Computed values

Task: estimate the PET-MAD-S 1.6 (machine-learned potential) result for rock-salt lanthanum monotelluride.
Answer: elastic constant C11 142.0 GPa, elastic constant C12 17.77 GPa and elastic constant C44 -0.48 GPa

Task: estimate the DFT (LDA) result for Ge₃As₄ (P4̄3m).
Answer: bulk modulus 59 GPa